{"compound": "O-vacancy defect near the interface of an amorphous SiO₂ film on amorphous InGaZnO₄ (model #2)", "system": "2.1 Å into the amorphous InGaZnO4 from interface 2", "method": "HISS", "remark": "one site in one model; a metastable level in HSE06; the glass itself may hold the carrier; the same calculation in HSE06 missed its lab check", "(+1/0) charge transition level above the a-InGaZnO₄ VBM [eV]": 3.11}
{"compound": "an O vacancy with added S near the interface of amorphous Al2O3 on amorphous InGaZnO4", "system": "6.4 Å into the amorphous InGaZnO4 from interface 1", "method": "r2SCAN", "remark": "one site in one model; one charge is only metastable; the glass itself may hold the carrier; its depth differs with its charge; the same calculation in HSE06 missed its lab check", "(+2/+1) charge transition level above the a-InGaZnO₄ VBM [eV]": 2.04}